Formula, Space group, Method, Remark, TiPt–TiPd mixing energy (Pmma endmembers as reference) [meV atom⁻¹]
Ti4PdPt3, Fmm2, mBEEF, doubtful: it includes the strain energy of another functional's geometry, -7.270